Computed values

| Formula | Symmetry | Theory | Remark | Result |
|---|---|---|---|---|
| Sr$_2$Pt$_7$AlAs$_3$ | No. 119 | DFT-r2SCAN | - | average partial charge on strontium by Bader partitioning 1.43 e; average partial charge on platinum by Bader partitioning -0.67 e; average partial charge on aluminum by Bader partitioning 2.09 e; average partial charge on arsenic by Bader partitioning -0.09 e |
| Tl$_2$SnIBrCl$_2$ | No. 107 | r2SCAN+SOC | - | hole-band spin splitting 0.00 meV; magnitude of the conduction-band spin splitting 160 meV; conduction band spin splitting parameter α$_c$ 1.3 eV Å |
| BaSr$_2$In$_2$ | No. 127 | DFT-r2SCAN | - | shear elastic modulus 9.5 GPa; modulus of elasticity in tension 25.0 GPa; Poisson ratio 0.32; density 4.50 g cm⁻³; incompressibility K 21.9 GPa; universal anisotropy factor A$_U$ 3.4 |
| HfTa$_5$ | No. 65 | DFT-r2SCAN | - | Im ε$_{inter}$ at ħω = 0.5 eV 120; Im ε$_{inter}$ at ħω = 0.75 eV 60; Im ε$_{inter}$ at ħω = 1 eV 26; Im ε$_{inter}$ at ħω = 1.25 eV 15; Im ε$_{inter}$ at ħω = 1.5 eV 10; Im ε$_{inter}$ at ħω = 2 eV 6.4 |
| Ti$_4$ZnGeN$_2$ | No. 187 | DFT-r2SCAN | - | maximum ρλ over the transport axes 45.5 ×10⁻¹⁶ Ω m² |
| CeY$_2$UO$_8$ | No. 47 | r2SCAN shifted to the HSE06 gap | - | refractive index at 589 nm for light polarized along a 2.48; refractive index along the b axis at 589 nm 2.37; n$_c$(589 nm) 2.43 |
| Ni2FeGa | Fm-3m | r2SCAN+SOC | - | m$_{orb}$(Ni) for M ∥ a 0.033 μ_B; m$_{orb}$(Fe) for M ∥ a 0.039 μ_B |
| KCo$_2$PdCl$_8$ | No. 2 | r2SCAN+U+rVV10 shifted to the HSE06 gap | - | long-wavelength index of refraction 2.15; optical dielectric constant 4.61; index of refraction at 589 nm 2.38; optical anisotropy Δn in the long-wavelength limit 0.135; optical birefringence at 589 nm 0.267; direct optical absorption onset E$_{onset}$ at 1 μm⁻¹ 1.46 eV |
| Sr$_3$MgAl$_8$ | No. 160 | DFT-r2SCAN | - | EFG tensor eigenvalue V$_{zz}$ for Mg -0.21 ×10²¹ V/m²; EFG asymmetry (Mg) 0.00; absolute value of the nuclear quadrupole coupling constant of magnesium 0.992 MHz; highest NQR transition frequency for Mg 0.298 MHz |
| Rb$_2$SnIBr$_5$ | No. 107 | r2SCAN+rVV10 | - | ΔE(VB1–VB2) 0.00 eV |
| Cs$_2$NaCrCl$_6$ | No. 225 | r2SCAN+U+rVV10 | - | calculated E$_{gap}$ 2.78 eV |
| La4Rh2Sn | Cc | DFT-r2SCAN | - | volume 28.4 Å3/atom |
| Ca2Cu5Ga5 | Pmmm | DFT-r2SCAN | - | colour parameter L* 82; redness (a*) 0.00; CIE 1976 b* coordinate 0.00; CIELAB chroma 0.00 |
| NaPb$_2$PuO$_6$ | No. 146 | DFT-r2SCAN | - | effective hole mass parallel to the ab plane 1.1 m_e; hole effective mass along c 1.4 m_e |
| Na$_3$WF$_7$ | No. 8 | r2SCAN+U | - | volume 13.4 Å3/atom |
| Zr$_2$Ti$_2$In | No. 139 | DFT-r2SCAN | - | DOS at E$_F$ 1.06 per eV per atom |
| FeAl$_2$TeO$_8$ | No. 65 | r2SCAN+U | - | 3d orbital population per Fe atom (occupied states) 5.9; normalized first moment of the occupied Fe 3d projected density of states about the VBM -4.16 eV; 3p orbital population per Al atom (occupied states) 0.6; normalized first moment of the occupied Al 3p projected density of states about the VBM -4.66 eV; 5s orbital population per Te atom (occupied states) 0.7; normalized first moment of the occupied Te 5s projected density of states about the VBM -10.55 eV |
| Mg4Bi | I4/m | DFT-r2SCAN | metallic, and in good metals electrons carry most of the heat | K/G 2.20; longitudinal sound velocity 3.98 km/s; shear wave velocity 2.11 km/s; mean acoustic wave velocity 2.36 km/s; Θ$_D$ 244 K; κ$_L$,min 0.55 W/(m·K) |
| WMoO6 | Amm2 | DFT-r2SCAN | - | average partial charge on tungsten by Bader partitioning 3.17 e; average partial charge on molybdenum by Bader partitioning 2.90 e; average partial charge on oxygen by Bader partitioning -1.01 e |
| CaCoIrP2 | I-4m2 | DFT-r2SCAN | - | volume 15.2 Å3/atom |
| EuGe2 | Cmmm | DFT-r2SCAN | - | Drude plasma energy ħΩ_p 3.76 eV; v$_F$,rms 5.34 ×10⁵ m/s; figure of merit ρ$_{0λ}$ 19.8 ×10⁻¹⁶ Ω m²; minimum plasma frequency 2.91 eV; highest plasma frequency ω$_p$ in any direction 4.51 eV; product of resistivity and electron mean free path along the most favourable axis 14.7 ×10⁻¹⁶ Ω m² |
| RbCdZrF$_7$ | No. 63 | DFT-r2SCAN | - | E$_g$ (r2SCAN, no SOC) 6.13 eV |
| MnP$_2$S$_6$ | No. 146 | r2SCAN+rVV10 | - | shear elastic modulus 17.1 GPa; modulus of elasticity in tension 42.3 GPa; Poisson ratio 0.23; density 2.73 g cm⁻³; incompressibility K 22.0 GPa; universal anisotropy factor A$_U$ 5.0 |
| KLiGa$_2$H$_8$ | No. 148 | r2SCAN shifted to the HSE06 gap | - | long-wavelength index of refraction 1.69; optical dielectric constant 2.87; index of refraction at 589 nm 1.73; optical anisotropy Δn in the long-wavelength limit 0.009; optical birefringence at 589 nm 0.009; Abbe no. 31 |
| C14H9CuNO5 | P21 | r2SCAN+rVV10 | - | E$_f$ -0.31 eV/atom |
| CaTi$_2$Ir$_2$ | No. 139 | DFT-r2SCAN | - | Ca 3d PDOS at E$_F$ (states/eV/Ca atom) 0.37; Ti 3d PDOS at E$_F$ (states/eV/Ti atom) 1.23; Ir 5d PDOS at E$_F$ (states/eV/Ir atom) 0.19 |
| CsZnCl3 | C2/m | r2SCAN+rVV10 | - | average partial charge on cesium by Bader partitioning 0.88 e; average partial charge on zinc by Bader partitioning 1.15 e; average partial charge on chlorine by Bader partitioning -0.68 e |
| Li$_5$MnI$_8$ | No. 65 | r2SCAN+U+rVV10 | - | DOS at E$_F$ 0.28 per eV per atom |
| Rh$_2$Ge$_3$ | No. 12 | DFT-r2SCAN | - | 4d orbital population per Rh atom (occupied states) 8.4; rhodium 4d band centre (filled states only, Fermi level at zero) -2.98 eV; 4s orbital population per Ge atom (occupied states) 1.5; germanium 4s band centre (filled states only, Fermi level at zero) -8.68 eV; 4p orbital population per Ge atom (occupied states) 2.5; germanium 4p band centre (filled states only, Fermi level at zero) -3.65 eV |
| NbPt$_2$Zn | No. 123 | DFT-r2SCAN | - | 4d orbital population per Nb atom (occupied states) 4.2; niobium 4d band centre (filled states only, Fermi level at zero) -2.81 eV; 5d orbital population per Pt atom (occupied states) 9.0; platinum 5d band centre (filled states only, Fermi level at zero) -4.02 eV; 3d orbital population per Zn atom (occupied states) 10; zinc 3d band centre (filled states only, Fermi level at zero) -7.65 eV |
| Mn2TiSb | Fm-3m | DFT-r2SCAN | - | compression modulus 100 GPa |
| Li$_4$MnSnW$_2$O$_{12}$ | No. 1 | r2SCAN+U | - | abs(m$_{spin}$) on Mn (SOC) 2.53 μ_B; total spin magnetic moment with spin-orbit coupling 3.00 μB per formula unit |